DFT results

Formula; System; Theory; Remark; log10(uptake rate on H-terminated Si / uptake rate on SiO2) at 250 °C; log10(uptake rate on H-terminated Si / uptake rate on SiO2) at 350 °C
Si(100)-(2×1), with one H on each dimer atom versus amorphous SiO2 with 4.1 OH per nm²; initial uptake of bis(acetylacetonato)dicarbonylruthenium with no inhibitor, precursor at 10 Pa; transition-state theory on r2SCAN+rVV10 (no better than guessing on published processes); "this method missed its lab check on sticking probabilities; first steps on ideal surfaces, not a film's selectivity; one patch of a glass that a learned potential made; the slab has a lower form; this approach missed its lab check on selectivity; uptake on H-terminated Si may be too low; uptake on SiO2 is rough"; -3.7; -3.7